PBEsol run on rock salt sodium fluoride (space group Fm-3m, no. 225), (111) biaxial strain, ε = +0.75% finished: unit-cell parameter a = 4.643 angstrom, theoretical density = 2.787 g/cm^3, mean nearest-neighbour distance = 2.321 angstrom, min. Na–1NN distance = 2.321 angstrom, maximum distance from Na to its first-shell neighbors = 2.321 angstrom, strain perpendicular to the (111) plane = -0.540 % [experiment: unstrained NaF (Fm-3m): a = 4.634 Å (powder, X-ray diffraction); unstrained NaF (cubic, Fm-3m): density = 2.79 g/cm³ (single crystal, 298 K)]
PBE+D3(BJ) run on trigonal Re2S3Te (space group P3m1, no. 156) finished: net spin moment = 0.07 μB per atom
HSE06 run on tetragonal perovskite barium titanium oxide, -3% strain applied along the [001] axis finished: computed electronic band gap = 3.20 eV [experiment: BaTiO3 (P4mm): band gap = 3.3 eV (n-type)]
LDA run on tetragonal TiVO4 (space group I-4m2, no. 119), ε_biax = +3.6% in the (001) plane, all other strains zero finished: net spin moment = 0.14 μB per atom